First-principles data

* ThRh2Ge2 (I4/mmm): HSE06 hybrid DFT calculated density 10.82 g cm⁻³, energy relative to competing phases 14 meV atom⁻¹
* Lu17Ga18ZrO53N (P3m1): r2SCAN meta-GGA average volume per atom 11.9 Å^3/atom
* Bi2O7Ru2 pyrochlore: DFT (PBEsol) incompressibility 194 GPa
* C4K2N4Ni (P21/c, no. 14): r2SCAN meta-GGA average surface energy γ_avg of the Wulff particle 0.13 J/m^2, proportion of the equilibrium particle surface occupied by the dominant facet type 63 %, ECS flatness 1.48, elongation of the equilibrium morphology 1.41, formation energy of a 5-nanometer particle -0.173 eV/atom
* Sn3Te (P4/mmm, no. 123): r²SCAN+rVV10 G-modulus 29 GPa, Young's modulus E 74 GPa
* Ni3Ru2Al6 (Immm): DFT-LDA incompressibility 177 GPa
* (10-12) HfV2 surface (P63/mmc, no. 194): r2SCAN meta-GGA E_vac − E_F 3.67 eV
* AlN2Ta (P63/mmc, no. 194), neutral aluminum vacancy defect: r2SCAN meta-GGA total magnetic moment difference (cell with one vacancy minus perfect cell) 0.00 μB
* HfMnGe (Pnma): r2SCAN meta-GGA maximum local moment m_max 3.31 μB, magnetic polarization J 0.00 T, magnitude of the spin polarization at the Fermi level 0.00 %, ferromagnetic stabilization energy relative to the lowest competing magnetic order -34 meV per magnetic atom
* Sn2Ge2Te2SeS (Pmc21), (010) surface: r²SCAN+rVV10 γ_surf 0.33 J/m^2
* (131) AlPt8 surface (Cmmm, no. 65): r2SCAN meta-GGA E_vac − E_F 5.18 eV
* (310) N4YZr3 surface (Pm-3m, no. 221): DFT-LDA γ_surf 2.11 J/m^2
* K4Li25 (I-43m, no. 217): r2SCAN meta-GGA G-modulus 4 GPa, Young's modulus E 11 GPa
* CsHfNO (I212121, no. 24): r2SCAN meta-GGA calculated density 6.44 g cm⁻³, energy relative to competing phases 55 meV atom⁻¹, E_coh 5.70 eV/atom
* Bi2Ca4O9 (P-3c1, no. 165): r2SCAN meta-GGA calculated density 5.53 g cm⁻³, energy relative to competing phases 7 meV atom⁻¹, E_coh 4.82 eV/atom
* Ba4CuF4Na3Te4 (P-42m, no. 111): HSE06 hybrid DFT calculated electronic band gap E_g with SOC included 2.98 eV
* InO4P (Pnma, no. 62): a search for surface states (r²SCAN) calculated part of the energy gap E_g taken up by surface states 0.96 eV, calculated energy by which filled surface states extend into the bandgap 0.46 eV, calculated energy depth to which empty surface states extend into the bandgap 0.50 eV
* BaK21O29V7 (R3, no. 146): a learned potential, on a structure that the potential relaxed and DFT didn't volume of the MLFF-optimized structure without DFT optimization 19.26 Å^3/atom, E_f (MLIP energy and geometry, not DFT-relaxed) -2.259 eV/atom, MLIP energy above competing phases (MLIP-relaxed structure, no DFT relaxation) 81 meV atom⁻¹
* GaPSZn (R3m, no. 160): r²SCAN+rVV10 ΔE_f -0.72 eV/atom
* ThZr2N4 (Cmcm): r2SCAN meta-GGA average volume per atom 13.6 Å^3/atom
* MgNiZrTi3O10 (P2/m): HSE06 hybrid DFT calculated E_g^dir 3.54 eV, energy relative to competing phases 46 meV atom⁻¹
* Gd2LuO10Si2Y (P-1, no. 2): r2SCAN meta-GGA (remark: the magnetic order is undecided) magnetic moment per atom 0.00 Bohr magnetons per atom
* BaLa5AlSnO2 (P4/mmm): r²SCAN+rVV10 calculated band-gap energy 0.00 eV
* SbSe2 (C2/m): r²SCAN+rVV10 calculated density 5.25 g cm⁻³, energy relative to competing phases 24 meV atom⁻¹, E_coh 2.93 eV/atom